First-principles data

When the (H_i + H_i) complex in wurtzite GaN [P6_3mc, hexagonal] (charge 0, C3v symmetry, local vibrational mode: the 2nd highest of 3, mainly a rattling of the whole H2 molecule, 2-fold degenerate) is calculated with r2SCAN meta-GGA, the KE(H)/KE(mode) for one of the defect's two H atoms is 0.79 and the mode kinetic energy fraction on the second of the defect's two H atoms is 0.17.

We ran r2SCAN+rVV10//rev-vdW-DF2 on the reaction C6H6* → cyclo[CCHCHCHCHCH]* + H* on Ru(0001) (remark: the same calculation in rev-vdW-DF2 missed its lab check) and found that its transition-state energy relative to the adsorbed reactant is 0.86 eV and its apparent activation energy relative to the gas-phase reactant is -1.97 eV.

We ran LC-ωPBE-D3(BJ)/SMD//B3LYP-D4 on the aqueous reaction Si(OH)3-NHSiH3 + HF + H3PO4 (Si–N cleavage, silicon nitride cluster model) (3 additional explicit water molecules, 1 M preassociated etchant, associative pathway) (remark: this method missed its lab check; ωB97M-V's Si-N barriers are far below those from measured etch rates) and found that its activation free energy at 25 °C (largest rise from the reactants or any earlier minimum) is 44.4 kJ/mol and its common logarithm of the transition-state theory (TST) rate per bond per second with 1 molar pre-associated etchant at 25 °C is 5.0.

When gaseous n-C3F7I (name: heptafluoro-1-iodopropane) is calculated with binary-encounter-Bethe (BEB) theory on Hartree-Fock orbitals with an ωB97M-V threshold (remark: not checked against measurements), the total electron-impact ionization cross section at the peak is 14.4 Å² and the electron ionization (EI) cross-section peak energy is 102 eV.

When gaseous RuF2Cl2 (name: dichlorodifluororuthenium) is calculated with ωB97M-V//ωB97X-D3(BJ), the Ru 4d component of the MO hosting the attached electron after geometry relaxation of the anion is 80 %, the Ru 5s component of the MO hosting the attached electron after geometry relaxation of the anion is 12 %, the Cl 3p component of the MO hosting the attached electron after geometry relaxation of the anion is 6 % and the r_rms (added-electron orbital, anion at its optimized geometry) is 1.2 Å.

When AlCl3 adsorbed on a full inhibitor layer of (dimethylamino)trimethylsilane (bound by SiMe3(NMe2) + H* → SiC3H9* + C2H7N; 2.8 per nm²), less one molecule per cell, on amorphous SiO2 surface with an OH density of 4.1 nm⁻² (1.45 nm² supercell) is calculated with transition-state theory on r2SCAN+rVV10 (remark: not checked against measurements; one patch of a glass that a learned potential made; the slab has a lower form; with estimated vibrations), the kB T² d ln k_des/dT for molecular desorption at 250 °C is 1.52 eV, the log10 of the prefactor of molecular desorption in s⁻¹ at 250 °C is 18.1, the log10 of the molecular desorption rate constant in s⁻¹ at 150 °C is 0.0, the log10 of the molecular desorption rate constant in s⁻¹ at 250 °C is 3.5 and the log10 of the molecular desorption rate constant in s⁻¹ at 350 °C is 5.8.

We ran transition-state theory with Eckart tunneling on PBE0-D3(BJ)//ωB97X-D3(BJ) on the gas-phase protolysis Pt(MeCp)(CH3)3 + CH3OH → Pt(CH3O)(CH3)3 + MeCpH (MeCpH: 1-methylcyclopentadiene) (remark: the same calculation in ωB97M-V missed its lab check on rates) and found that its log₁₀ of the rate coefficient in cm³ molecule⁻¹ s⁻¹ at 100 °C in the high-pressure limit is -28.5, its log₁₀ of the rate coefficient in cm³ molecule⁻¹ s⁻¹ at 200 °C in the high-pressure limit is -24.4, its log₁₀ of the rate coefficient in cm³ molecule⁻¹ s⁻¹ at 300 °C in the high-pressure limit is -22.5 and its log₁₀ of the rate coefficient in cm³ molecule⁻¹ s⁻¹ at 400 °C in the high-pressure limit is -21.4.

We ran r2SCAN+rVV10 on wurtzite GaN with 45.8% Sc on the cation sublattice (fully relaxed Ga26Sc22N48 supercell, one special quasi-random structure) and found that its average Born effective charge of Ga perpendicular to the c axis is 2.75 e, its mean c-axis Born effective charge of Ga is 2.85 e, its average Born effective charge of Sc perpendicular to the c axis is 3.05 e, its mean c-axis Born effective charge of Sc is 3.29 e, its average Born effective charge of N perpendicular to the c axis is -2.89 e and its mean c-axis Born effective charge of N is -3.05 e.